| Formula | System | Method | Remark | Result |
|---|---|---|---|---|
| InGaZnO<sub>4</sub> in the amorphous phase | Zn atom (with a share of the trapped electrons; neighbours O at 1.94, 2.14 and 2.19 Å; nearest metal In at 2.58 Å; 3.68 Å from the defect) at interstitial H (charge -1; as a hydroxyl; nearest metals Ga at 2.5 Å, Ga at 2.5 Å, Zn at 2.6 Å, Zn at 3.0 Å and In at 3.3 Å) | LAK ΔSCF on r2SCAN geometries | not checked against measurements; a learned potential made the glass; it may ionize in a larger cell; metals trap two of the electrons, and in HSE06 such forms are almost never as stable as charge +1; includes a lasting rearrangement of the glass; without the cell's charged background, about 0.2 eV higher per unit of positive charge | core-level Zn 2p binding-energy shift (relative to its element's mean in the defect-free film) -0.48 eV |
| a-SiO<sub>2</sub> slab with 4.1 surface OH per nm² | reaction O-H* + Hf(OiPr)4 → O-Hf(OiPr)3* + iPrOH (Hf(OiPr)4 = tetraisopropoxohafnium) at a full inhibitor layer of acetic acid (bound by AcOH + OH* → C2H3O2* + H2O; 3.4 per nm²), 1.45 nm² surface unit cell | ωB97M-V//r2SCAN+rVV10 | not checked against measurements; one patch of a glass that a learned potential made; the separated products may be too high; the slab has a lower form | reaction energy (from the separated reactants to the separated products) -0.85 eV |